Computed values

BeZnTe$_{2}$ in Cm, #8 was studied in r2SCAN and r2SCAN+rVV10 (remark: signs depend on the cell's orientation), where its Pockels tensor component r$_{51}$ equals -0.73 pm/V, its Pockels tensor component r$_{62}$ equals 0.65 pm/V, its Pockels tensor component r$_{21}$ equals 0.64 pm/V and its Pockels tensor component r$_{13}$ equals -0.60 pm/V.
AlLaBaO$_{4}$ in P2$_{1}$2$_{1}$2$_{1}$, #19 was studied in r²SCAN, where its mean coefficient of linear thermal expansion at 100 K equals 6.9 ppm/°C, its mean coefficient of linear thermal expansion at 200 K equals 9.6 ppm/°C, its mean coefficient of linear thermal expansion at 300 K equals 10.7 ppm/°C, its mean coefficient of linear thermal expansion at 400 K equals 11.3 ppm/°C, its mean coefficient of linear thermal expansion at 500 K equals 11.6 ppm/°C and its mean coefficient of linear thermal expansion at 700 K equals 12.0 ppm/°C.
Within HSE06 + spin-orbit coupling, mobile electrons in BaTeO$_{3}$ in P2$_{1}$/m, #11 is found to have an absolute Seebeck coefficient S(T = 600 K) at doping level N = 1e+18 cm⁻³ of -708 μV/K, an absolute Seebeck coefficient S(T = 600 K) at doping level N = 1e+19 cm⁻³ of -510 μV/K, an absolute Seebeck coefficient S(T = 600 K) at doping level N = 1e+20 cm⁻³ of -311 μV/K and an absolute Seebeck coefficient S(T = 600 K) at doping level N = 1e+21 cm⁻³ of -113 μV/K.
Y3InO6 in R-3 was studied in r²SCAN, where its constant-volume temperature coefficient of the bandgap at 300 K equals -0.60 meV/K, its fixed-lattice el-ph contribution to ΔE$_{g}$(ZPR) equals -457 meV and its fixed-lattice el-ph ΔE$_{g}$(300 K) including ZPR equals -549 meV.
Cs$_{2}$V$_{2}$O$_{6}$·H$_{2}$O in Pbcm, #57 was studied in r²SCAN, where its centroid of the Cs-projected phonon DOS equals 55 cm⁻¹, its centroid of the V-projected phonon DOS equals 404 cm⁻¹, its centroid of the O-projected phonon DOS equals 397 cm⁻¹ and its centroid of the H-projected phonon DOS equals 1685 cm⁻¹.
Within r2SCAN+rVV10, InKTe$_{2}$ in I4/mcm, #140 is found to have a F$_{vib}$(50 K) of 17 meV per atom, a F$_{vib}$(100 K) of 9 meV per atom, a F$_{vib}$(200 K) of -22 meV per atom, a F$_{vib}$(298 K) of -64 meV per atom, a F$_{vib}$(600 K) of -239 meV per atom and a F$_{vib}$(1000 K) of -531 meV per atom.
FeMg$_{2}$BiO$_{6}$ in R3, #146 was studied in r2SCAN+U and HSE06, where its largest longitudinal piezoelectric stress constant equals 0.37 C m⁻², its maximum longitudinal piezoelectric strain coefficient equals 2.6 pC/N, its max. shear d coefficient equals 5.6 pC/N, its magnitude of the hydrostatic piezoelectric strain constant equals 1.1 pC/N, its highest longitudinal piezoelectric coefficient g equals 20.1 mV m/N and its largest electromechanical coupling k_t² equals 0.4 %.
Within HSE06, SrMo3O6(PO4)2 in P21/m is found to have a high-frequency dielectric constant of 3.53, a RI of 1.88, a n$_{max}$ − n$_{min}$ of 0.209, a normal-incidence reflectance below the band gap of 0.093 and a high-frequency polarizability α$_{∞}$ of 28.9 Å³ per formula unit.